DFT results

DFT-LDA predicts that InGaAl₅Sb₇ [R3m] (remark: doubtful: it includes the strain energy of another functional's geometry) has a formation enthalpy of -0.12 eV/atom. HSE06 hybrid DFT predicts that W3Ru2 [R-3m] (remark: doubtful: it includes the strain energy of another functional's geometry) has a formation enthalpy of 0.32 eV/atom. PET-OMat-S (machine-learned potential) gives MnPdS₂ [R3̄m] a formation enthalpy of -0.46 eV/atom. HSE06 hybrid DFT gives Cs₂TeO₄ [I4/mmm] (remark: doubtful: it includes the strain energy of another functional's geometry) a formation enthalpy of -1.30 eV/atom. SevenNet-l3i5 (machine-learned potential) predicts that MoFeB2 [Pnma] has a formation enthalpy of -0.40 eV/atom. HSE06 hybrid DFT gives BaMg₂P₂ [I4/mmm] a formation enthalpy of -1.03 eV/atom. HSE06+D3(BJ) predicts that C₆H₆N₂OSe₂ [P2₁] (remark: doubtful: it includes the strain energy of another functional's geometry) has a formation enthalpy of 0.04 eV/atom. DFT (PBEsol) gives ZrTaSi [I4/mmm] a formation enthalpy of -0.76 eV/atom. revTPSS predicts that SiC [P6₃/mmc] (remark: doubtful: it includes the strain energy of another functional's geometry) has a formation enthalpy of 0.19 eV/atom. When SiC (phase not stated) is measured, the formation enthalpy is -0.338 eV/atom (298 K). HSE06 hybrid DFT predicts that Cu2InGaO4 [R-3m] has a formation enthalpy of -1.27 eV/atom. SevenNet-l3i5 (machine-learned potential) gives Pd₄S [P4̄2₁c] a formation enthalpy of -0.18 eV/atom. As measured, it has a formation enthalpy of -16.5 kcal/mol (298 K). rSCAN gives ordered Mg₀.₂Hg₀.₂Zn₀.₆S [Imm2] (remark: doubtful: it includes the strain energy of another functional's geometry) a formation enthalpy of -0.95 eV/atom. MACE-MPA-0 (machine-learned potential) predicts that Hf2SnGeO8 [Cmmm] has a formation enthalpy of -2.71 eV/atom. PET-OMat-S (machine-learned potential) predicts that Sr₂Co₃Sb₄ [P4̄m2] has a formation enthalpy of -0.39 eV/atom. DFT (PBEsol) gives Au₃InSn₃ [R3̄] a formation enthalpy of -0.11 eV/atom. HSE06 hybrid DFT gives Rb₂KCu₃Sb₂ [R3̄m] a formation enthalpy of -0.31 eV/atom. HSE06 hybrid DFT predicts that Pb₂CdSnSe₄ [R3̄m] has a formation enthalpy of -0.55 eV/atom. MACE-MPA-0 (machine-learned potential) gives In₂O₃ [Cmc2₁] a formation enthalpy of -1.50 eV/atom. Experimentally, In2O3 (cubic, Ia-3) has a formation enthalpy of -925.79 kJ/mol (298.15 K). PET-OMAD-S (machine-learned potential) predicts that Ba₃Cu₆SiGe₂ [C2/c] has a formation enthalpy of -0.26 eV/atom. r2SCAN meta-GGA gives Pb₃Mg₃Se₂Te₄ [Cm] (remark: doubtful: it includes the strain energy of another functional's geometry) a formation enthalpy of -0.74 eV/atom. DFT-LDA predicts that SrVAsO₆ [P312] (remark: doubtful: it includes the strain energy of another functional's geometry) has a formation enthalpy of -2.50 eV/atom. MACE-MPA-0 (machine-learned potential) predicts that Ni3Co4Ga [P4/mmm] has a formation enthalpy of -0.05 eV/atom. DFT (PBEsol) gives C₄H₇BrINSe₂ [Cc] a formation enthalpy of -0.12 eV/atom. r2SCAN meta-GGA predicts that Sc₃Sb₂Te [C2/c] has a formation enthalpy of -1.22 eV/atom. RPA@PBEsol gives TiFe₂Al [P4/mmm] (remark: doubtful: it includes the strain energy of another functional's geometry) a formation enthalpy of -0.31 eV/atom. SCAN+rVV10 gives Mo₂CrMn [Fm3̄m] a formation enthalpy of 0.22 eV/atom. optPBE-vdW predicts that Lu₂ZnSi₂ [Immm] has a formation enthalpy of -0.55 eV/atom. BEEF-vdW predicts that V₂Se₅ [P2₁/m] (remark: doubtful: it includes the strain energy of another functional's geometry) has a formation enthalpy of -0.35 eV/atom. PET-OMat-S (machine-learned potential) predicts that InAl₄N₂As₃ [R3m] has a formation enthalpy of -0.28 eV/atom. DFT (PBEsol) predicts that Ir₄Ru₅ [I4/mmm] has a formation enthalpy of 0.04 eV/atom. r2SCAN meta-GGA gives Sc₂PdGa₂ [P4/mbm] a formation enthalpy of -0.81 eV/atom. DFT (PBEsol) predicts that ZrCo₂In [Fm3̄m] has a formation enthalpy of -0.31 eV/atom.